We ran r²SCAN on MnZnB (Cmcm) (remark: With all its spins parallel, the crystal lies 111 meV per spin above this order in r2SCAN, which is far less than in the model. So its spins don't follow the model, and none of these values can be relied on) and found that its Curie–Weiss temperature is -1340 K.
When K3Y2CrSe6 (C2/m) is calculated with r²SCAN + SOC, the m_orb(Cr) for M ∥ [102] is 0.003 μ_B and the Cr orbital moment for magnetization along the b axis is 0.002 μ_B.
We ran r²SCAN + SOC on mobile electrons in C3H3KO3 (P21/c) and found that its maximum power factor per unit relaxation time (PF/τ) at 300 K is 5.1 ×10¹⁰ W/(m K² s), its maximum power factor per unit relaxation time (PF/τ) at 600 K is 9.6 ×10¹⁰ W/(m K² s) and its maximum power factor per unit relaxation time (PF/τ) at 900 K is 12 ×10¹⁰ W/(m K² s).
We ran r²SCAN on a dilute solid solution of silicon in theta-TaN (P-6m2) (remark: it replaces Ta) and found that its solute relaxation volume is -1.2 Å³ per solute atom.
We ran r²SCAN+U+rVV10 on Tl2Fe2Cl7 (Cm) and found that its electron effective mass m_n* (density of states) is 22 m₀, its 300 K effective density of conduction-band states N_C is 2.6e+21 cm⁻³, its splitting between the lowest CB and the next like-spin CB is 0.00 eV, its hole DOS effective mass is 21 m₀, its effective density of states in the valence band at 300 K is 2.5e+21 cm⁻³ and its energy offset ΔE to the next same-spin valence band is 0.39 eV.
We ran r²SCAN shifted to the HSE06 gap on Ca3VN3 (Cmcm) and found that its α_direct at λ = 589 nm is 37 per μm.
When a K_i center in beta-K2CO3 (at the allowed chemical potentials that minimize its formation energy) is calculated with r²SCAN with HSE06 band edges (remark: further charges may be stable), the defect formation energy at mid-gap is 0.76 eV.
When Fe on Hf's site in HfOS (P213) (in the growth that favours it most) is calculated with r²SCAN with HSE06 band edges, the defect formation energy at mid-gap is 2.00 eV.
We ran HSE06 + SOC on hexagonal antiperovskite Ba3BiN and found that its σ/τ (undoped, 600 K) is 0.00026 ×10¹⁸ per Ω m s and its σ/τ (undoped, 900 K) is 0.013 ×10¹⁸ per Ω m s.
When In2Se3-up on BiTeI is calculated with HSE06 with a spin-orbit shift, the calculated band gap of BiTeI is 0.974 eV and the calculated band gap of In2Se3-up is 1.504 eV.
We ran r²SCAN with HSE06 band edges on a W_Nb center in CuNb3O8 (P21/c) (lattice site 4e (0.25, 0.75, 0.42), growth environment where the defect forms most readily) (remark: further charges may be stable) and found that its formation energy in the +1 charge state with the Fermi level at the valence band maximum is -0.03 eV and its formation energy in the 0 charge state with the Fermi level at the valence band maximum is 1.40 eV.
We ran r²SCAN + SOC on TiFe6Ga (Cmmm) and found that its m_L(Ti) with spins along the c direction is -0.019 μ_B and its Ti orbital moment for magnetization along the b axis is -0.019 μ_B.
When ZnSnSb2(101) grown on AgGaTe2(101), coincidence cell 2 is calculated with r²SCAN+rVV10 with dielectric-dependent hybrid r²SCAN band edges (remark: this method missed its lab check), the valence band offset E_v(ZnSnSb2) − E_v(AgGaTe2) is 0.40 eV and the conduction band offset E_c(ZnSnSb2) − E_c(AgGaTe2) is -0.44 eV.
We ran r²SCAN + SOC on Ba2LaFe3O8 (P4/mmm) and found that its magneto-crystalline anisotropy energy density K_MCA is -0.63 MJ/m³ and its magneto-crystalline anisotropy energy E_MCA is -0.25 meV per magnetic atom.
When Ag2AuAsSe4 (I-4) is calculated with r²SCAN+rVV10, the zz component of the Au electric-field-gradient tensor in its principal axis system is -3.52 ×10²¹ V/m², the EFG asymmetry parameter η at the Au site is 0.00, the absolute value of the nuclear quadrupole coupling constant of gold is 46.6 MHz and the highest pure quadrupole resonance frequency of gold is 23.3 MHz.
We ran r²SCAN on the Mössbauer hyperfine parameters of 193Ir in SrIrIn3 (Pnma) and found that its quadrupole splitting ΔE_Q of Ir is 0.62 mm/s, its zz component of the Ir electric-field-gradient tensor in its principal axis system is 3.50 ×10²¹ V/m² and its EFG asymmetry parameter η at the Ir site is 0.98.
When Cr2RuRh9 (P4/mmm) is calculated with r²SCAN + SOC, the m_L(Cr) with spins along the c direction is 0.007 μ_B and the orbital magnetic moment of chromium with spins along the a axis is 0.006 μ_B.
When the Mössbauer hyperfine parameters of 193Ir in Ba2IrPtSn4 (Amm2) is calculated with r²SCAN, the quadrupole splitting ΔE_Q of Ir is -1.80 mm/s, the zz component of the Ir electric-field-gradient tensor in its principal axis system is -10.5 ×10²¹ V/m² and the EFG asymmetry parameter η at the Ir site is 0.84.
When HgAsP (C2) is calculated with r²SCAN+rVV10, the lattice vibrational entropy at 50 K is 29.7 J/(mol K), the lattice vibrational entropy at 100 K is 58.8 J/(mol K), the lattice vibrational entropy at 200 K is 99.6 J/(mol K), the lattice vibrational entropy at 298 K is 126.6 J/(mol K), the lattice vibrational entropy at 600 K is 177.0 J/(mol K) and the lattice vibrational entropy at 1000 K is 214.8 J/(mol K).
When interstitial W in ZrO2 (P42/nmc) (in the growth that favours it most) is calculated with r²SCAN with HSE06 band edges (remark: further charges may be stable), the defect formation energy at mid-gap is 2.88 eV.
When Co2Ir (C2/m) is calculated with r²SCAN + SOC, the orbital contribution to the Ir magnetic moment with spins oriented along [−0.91 0 1] is 0.112 μ_B and the Ir orbital moment for magnetization along the b axis is 0.129 μ_B.
We ran r²SCAN+rVV10 on MgGeAs2(101) on top of AgInS2(101), coincidence cell 2 and found that its work of separation per unit interface area is 0.88 J/m² and its dipole-induced energy shift at the interface is -0.80 eV.
When a Zr_i center in Mg4ZrN4 (P-1) (at the allowed chemical potentials that minimize its formation energy) is calculated with r²SCAN with HSE06 band edges (remark: further charges may be stable), the formation energy in the +4 charge state with the Fermi level at the valence band maximum is -3.10 eV, the formation energy in the +3 charge state with the Fermi level at the valence band maximum is -1.52 eV, the formation energy in the +2 charge state with the Fermi level at the valence band maximum is 0.13 eV, the formation energy in the +1 charge state with the Fermi level at the valence band maximum is 2.44 eV and the formation energy in the 0 charge state with the Fermi level at the valence band maximum is 4.82 eV.
When NbNi4Pt (F-43m) is calculated with r²SCAN, the magnetic ordering (Curie) temperature is 61 K and the bandwidth of spin-wave excitations is 350 meV.